DFT-r2SCAN predicts that NaAlSeS in Cc has an EFG Vzz (Na) of 1.05 ×10²¹ V/m², a (Vxx − Vyy)/Vzz at the Na site of 0.11, a magnitude of CQ(Na) of 2.63 MHz, a highest Na NQR frequency of 1.32 MHz, an EFG Vzz (Al) of 1.18 ×10²¹ V/m² and a (Vxx − Vyy)/Vzz at the Al site of 0.08.
r2SCAN+rVV10 predicts that Tl3Ac2UTe6 in C2/m, #12 has an average volume per atom of 38.5 Å^3/atom.
r2SCAN+rVV10 predicts that CuSn(NH3)2(OH)6 in P-1 has a computed band gap of 1.99 eV.
r2SCAN+rVV10 predicts that yttrium oxynitrate in Pcca, #54 has a G-modulus of 42.3 GPa, a Young modulus of 104 GPa, a Poisson's ratio of 0.23, a mass density of 4.06 g/cc, a K of 57.8 GPa and a universal anisotropy factor AU of 1.1.
r2SCAN with spin–orbit coupling gives Tl4Zn3F10 in I4/mmm, #139 a hole-band spin splitting of 0.00 meV, a k-linear spin-splitting coefficient of the valence band of 0.00 eV Å, a CB spin splitting of 0.00 meV and a coefficient α of the linear-in-k spin splitting in the conduction band of 0.00 eV Å.
r2SCAN+rVV10 gives Pu2Cl5 in C2/c, #15 a μ_Pu of 5.12 Bohr magnetons.
DFT-r2SCAN gives Mg2Ir2Si3 in C2/m a Drude plasma frequency of 4.77 eV, a Fermi-surface rms average of vF of 7.58 ×10⁵ m/s, a resistivity–mean free path product (ρλ) of 17.7 ×10⁻¹⁶ Ω m², a minimum plasma frequency of 3.62 eV, an ωp,max of 5.72 eV and a best-axis ρλ of 13.4 ×10⁻¹⁶ Ω m².
r2SCAN+rVV10 predicts that alpha-cesium chloride has a ΔHf of -2.34 eV per atom. When CsCl (Pm-3m) is measured, the formation enthalpy is -433 kJ/mol (CsCl type, 298 K).